Calculations on Ti3GeC (space group Cmcm) with r²SCAN yield a density of 5.47 g/cm³, an energy above competing phases of -13 meV/atom, a cohesive energy of 5.97 eV/atom and a states at Fermi level of 0.61 per eV per atom.
Calculations on the lithium manganese vanadium oxide LiMnVO₄ (space group Cmcm, #63) with Boltzmann equation in r2SCAN+U (remark: without scattering by spins) yield a ratio of the best direction's lattice thermal conductivity to the worst's at 300 K by the Boltzmann equation in r2SCAN+U of 1.24, a lattice thermal conductivity in its worst direction at 300 K by the Boltzmann equation in r2SCAN+U of 5.55 W/(m K) and a mean lattice thermal conductivity in r2SCAN+U at 300 K of 6.20 W/(m K).
Calculations on wurtzite-stannite Cu₂ZnGeS₄ (space group Pmn2₁, #31) (temperature: 300, mass of: Ge, mass: 28.0) with Boltzmann equation in r2SCAN, with Ge's mass set to 28 yield a mean lattice thermal conductivity at 300 K by the Boltzmann equation in r2SCAN, with one element's mass changed of 8.11 W/(m K), a lattice thermal conductivity in its best direction at 300 K by the Boltzmann equation in r2SCAN, with one element's mass changed of 8.87 W/(m K), a lattice thermal conductivity in its worst direction at 300 K by the Boltzmann equation in r2SCAN, with one element's mass changed of 7.21 W/(m K), a ratio of the best direction's lattice thermal conductivity to the worst's at 300 K by the Boltzmann equation in r2SCAN, with one element's mass changed of 1.23, a mean lattice thermal conductivity with one isotope of each element at 300 K by the Boltzmann equation in r2SCAN, with one element's mass changed of 8.19 W/(m K) and a mean width of the phonons, as a share of their frequency, at 300 K by the Boltzmann equation in r2SCAN, with one element's mass changed of 2.59 %.
Calculations on CaBi2Ta2O9 (space group Cmc21) with G0W0@r2SCAN (with r2SCAN's spin-orbit coupling added) yield a calculated least direct gap by G0W0 with spin-orbit coupling of 4.63 eV and a calculated excess of the least direct gap over the band gap by G0W0 with spin-orbit coupling of 0.03 eV.
Calculations on AlI₂Cl₅ (space group Pmn2₁, #31) with HSE06 yield a calculated least direct gap of 2.64 eV and a calculated band gap with spin-orbit coupling of 2.42 eV.
Calculations on the barium indium tantalum oxide Ba₂InTaO₆ (space group Fm3̄m, #225) with Boltzmann equation in the hybrid HSE06 yield a share of the lattice thermal conductivity that is tunnelling between modes at 300 K by the Boltzmann equation in HSE06 of 6.91 %, a ratio of the best direction's lattice thermal conductivity to the worst's at 300 K by the Boltzmann equation in HSE06 of 1.00, a lattice thermal conductivity in its worst direction at 300 K by the Boltzmann equation in HSE06 of 5.56 W/(m K), a mean width of the phonons, as a share of their frequency, at 300 K by the Boltzmann equation in HSE06 of 2.32 % and a mean lattice thermal conductivity in HSE06 at 300 K of 5.56 W/(m K).
With r2SCAN+rVV10, we obtain for the copper gallium aluminum telluride Cu₂GaAlTe₄ (space group I4̄, #82) a lattice thermal conductivity in its best direction at 300 K by the Boltzmann equation in r2SCAN of 12.23 W/(m K).
Calculations on Pd7Te (space group Fm-3m) with r2SCAN+rVV10 yield a net moment of 0.00 μB/atom.
Calculations on rhombohedral BiAlO₃ with the Bethe-Salpeter equation (on r2SCAN's bands) yield a binding energy of the lowest singlet exciton by the Bethe-Salpeter equation of 0.179 eV, a height of the lowest singlet exciton above the lowest triplet of 24.9 meV, a best-polarised oscillator strength of the first bright exciton of 2.2 per nm³, a total oscillator strength of the first bright exciton of 1.45 per nm³, a separation of the lowest singlet from the first that isn't dark of 0.000 meV and a height of the first bright exciton above the lowest singlet of 0.000 meV.
With HSE06, we obtain for MgIn₂GeN₄ (space group Pmn2₁, #31) a calculated band gap of 2.22 eV.
Calculations on intermetallic MgNiIn₄ (space group I4/mcm, #140) with r2SCAN+rVV10 yield a volume of 20.9 Å³/atom.
Calculations on the (101̄0) face of BiGaTeO₆ (space group P312, #149) with r²SCAN yield a surface energy of 0.93 J/m2.
Calculations on Sc3AlO6 (space group R-3) with an optimally tuned hybrid yield a calculated band gap of 7.25 eV.
With r²SCAN, we obtain for the manganese iridium sulfide MnIrS₄ (space group P2₁/c, #14) a shear modulus of 140 GPa and a Young's modulus of 332 GPa.
Experiment gives NiFe2O4 (inverse spinel, Fd-3m) a thermal conductivity of 3.8 W/(m K) (298 K, approximate value). With HSE06, we obtain for inverse spinel NiFe₂O₄ (space group P4₁22, #91) (temperature: 300) (remark: without scattering by spins) a lattice thermal conductivity in its best direction at 300 K by the Boltzmann equation in HSE06 of 26.34 W/(m K), a mean lattice thermal conductivity with one isotope of each element at 300 K by the Boltzmann equation in HSE06 of 25.31 W/(m K), a lattice thermal conductivity along a at 300 K by the Boltzmann equation in HSE06 of 24.50 W/(m K), a lattice thermal conductivity along b at 300 K by the Boltzmann equation in HSE06 of 24.50 W/(m K) and a lattice thermal conductivity along c at 300 K by the Boltzmann equation in HSE06 of 26.34 W/(m K).
Calculations on ordered Ge₀.₁₂₅Si₀.₈₇₅ (space group P4̄3m, #215) (temperature: 600, bands: hse06, doping: 19) with Boltzmann transport at a constant relaxation time (r2SCAN's bands fitted to HSE06's, with spin-orbit coupling) yield a Seebeck coefficient with 10¹⁹ electrons per cm³ at 600 K from the bands alone of -337 μV/K, a conductivity mass with 10¹⁹ electrons per cm³ at 600 K of 0.49 mₑ, a complexity factor with 10¹⁹ electrons per cm³ at 600 K of 1.6, a peak power factor with electrons at 600 K for 10 fs of 28.5 μW/(cm K²), a peak power factor with electrons at 600 K for 10 fs along the best axis of 28.5 μW/(cm K²) and a ratio of the best axis's peak power factor with electrons at 600 K to the worst axis's at that doping of 1.0.